Simulation summary

gas-phase reaction AlH2(OH) → AlH(OH) + H
functional: PBE0-D3(BJ)
Al-H distance to the leaving ligand in the reactant: 1.583 Å
total Wiberg-Mayer bond order to the leaving ligand: 0.89
relaxed force constant of the bond that breaks: 212 N/m
Bader charge on the leaving ligand in the reactant: -0.74 e
electronic dissociation energy to unrelaxed fragments: 347 kJ/mol